formula  space group  method  result
Cl6 K2 Te1  P2₁/c  r²SCAN+rVV10  compression modulus 15 GPa
LaRh2SbP  P4/nmm  r2SCAN  cell volume per atom 19 Å³ per atom
Cl1 H1 Hf1 Te1  R3m  r²SCAN+rVV10 shifted to the HSE06 gap  n(E ⊥ c) at 589 nm 3.49; refractive index along the c axis at 589 nm 2.79
delafossite CuAlO₂  R3̄m  r2SCAN  average Bader volume per Cu atom 13.1 Å³; average Bader volume per Al atom 3.1 Å³; average Bader volume per O atom 11.7 Å³
Ir8 Ni1 Rh2  C2/m  r2SCAN  mean Bader charge on nickel atoms 0.35 e; mean Bader charge on rhodium atoms 0.11 e; mean Bader charge on iridium atoms -0.07 e
Cu2 Gd2 O2 S1 Se1  P4mm  r2SCAN  occupation n_2p per O atom 4.8; DOS-weighted average of E − E_VBM over occupied O 2p states -3.92 eV; occupation n_4p per Se atom 4.9; DOS-weighted average of E − E_VBM over occupied Se 4p states -3.43 eV; occupation n_3p per S atom 4.9; DOS-weighted average of E − E_VBM over occupied S 3p states -4.14 eV
Ga3 Ge1 Pd4 Sr2  P4̄m2  r2SCAN  imaginary dielectric function ε2 (interband only) at 3 eV 5.1; imaginary dielectric function ε2 (interband only) at 5 eV 5.2
Co1 F9 V2  C2  r²SCAN+U  total magnetic moment per atom 0.5 μ_B/atom